crystal; symmetry; system; theory; remark; result
triclinic NdCuW2O8; P-1; electrons; HSE06 hybrid DFT; -; "max. power factor/τ (T = 300 K) 8.4 ×10¹⁰ W/(m K² s); max. power factor/τ (T = 600 K) 19 ×10¹⁰ W/(m K² s); max. power factor/τ (T = 900 K) 26 ×10¹⁰ W/(m K² s)"
CaTa4O11; P6322; -; r2SCAN meta-GGA; -; "mean force-constant self-term for Ca 87 N/m; mean force-constant self-term for Ta 498 N/m; mean force-constant self-term for O 244 N/m"
wulfenite (PbMoO4); I4_1/a; -; r2SCAN meta-GGA; -; "frequency ω of the strongest infrared-active mode 766 cm-1; intensity of the strongest infrared line 3605 km/mol; sum of infrared (IR) band intensities 6055 km/mol; maximum polar-mode LO frequency ω_LO 893 cm-1"
monoclinic Cu2SiS3; Cc; -; r2SCAN meta-GGA; -; maximum polar-mode LO frequency ω_LO 578 cm-1
chalcopyrite CuBSe2; I-42d; holes; r2SCAN + spin-orbit coupling; -; "S (600 K, doping 1e+18 cm⁻³) 582 μV K⁻¹; S (600 K, doping 1e+19 cm⁻³) 389 μV K⁻¹; S (600 K, doping 1e+20 cm⁻³) 224 μV K⁻¹; S (600 K, doping 1e+21 cm⁻³) 118 μV K⁻¹"
cubic Ag3(SeO4)F; P-43m; electrons; HSE06 + spin-orbit coupling; -; "S (300 K, doping 1e+18 cm⁻³) -365 μV K⁻¹; S (300 K, doping 1e+19 cm⁻³) -178 μV K⁻¹; S (300 K, doping 1e+20 cm⁻³) -52 μV K⁻¹"
hexagonal Cs3Mo2O7Br; P6_3/mmc; -; r2SCAN meta-GGA; -; "mean force-constant self-term for Cs 33 N/m; mean force-constant self-term for Mo 960 N/m; mean force-constant self-term for O 258 N/m; mean force-constant self-term for Br 26 N/m"
monoclinic Ba8Bi4O17; Cm; -; r2SCAN meta-GGA; -; mean optical dielectric constant 4.99
hexagonal Sc3AsTe3; P6_3/m; at 300 K; r2SCAN+rVV10; -; "median group velocity of heat-carrying phonons along the direction of highest thermal conductivity 1.5 km s⁻¹; median relaxation time of heat-carrying phonons along the highest-κ direction 12 ps"
orthorhombic SmBS3; Pna2_1; at 600 K; r2SCAN meta-GGA; -; "median free path of the heat carriers 16 nm; median group velocity of heat-carrying phonons 2.5 km s⁻¹; median phonon lifetime (heat-carrying modes) 4.7 ps"
orthorhombic Sr3LaMnCrO8; Amm2; -; r2SCAN+U and HSE06; -; "electronic part of the relative permittivity (ε_el) 4.56; ionic permittivity 14.9; refractive index (RI) 2.13; birefringence Δn 0.016; below-gap reflectance 0.131; optical polarizability 23.7 Å³ per formula unit"
rhombohedral ZrSe2; R-3m; -; r2SCAN+rVV10 and r2SCAN; -; "wavenumber of the most intense Raman band 195 cm-1; area fraction of the most intense Raman line in per cent 77; Raman efficiency of the strongest peak 7800 ×10⁻⁹ per cm per sr; total Raman efficiency S_tot 10000 ×10⁻⁹ per cm per sr; mean optical dielectric constant 10.03"
orthorhombic P2S3; Pmn2_1; at 300 K; r2SCAN+rVV10; -; "third-order force as a percentage of the second-order force for classical thermal displacements 16; percentage contribution of four-phonon processes to the scattering of heat-carrying phonons 8; Wigner coherence term as a percentage of total κ_L 4"
monoclinic Ca2RhTiO6; P2_1/c; -; r2SCAN meta-GGA; without LO-TO splitting; highest phonon wavenumber at q = 0 (without LO–TO splitting) 770 cm-1
triclinic ordered Hf0.875Ti0.125O2; P-1; -; r2SCAN meta-GGA; -; "largest phonon frequency in the Brillouin zone 808 cm-1; ω_LO,max at Γ 808 cm-1; first moment of the normalized phonon density of states 372 cm-1; Θ_D from the first moment of the phonon DOS 714 K; widest gap in the phonon density of states 0 cm-1; zero-point energy correction 69.2 meV atom⁻¹"
monoclinic AlSe; C2/m; at 300 K; r2SCAN+rVV10; -; "median free path of the heat carriers 43 nm; median group velocity of heat-carrying phonons 2.0 km s⁻¹; median phonon lifetime (heat-carrying modes) 18 ps"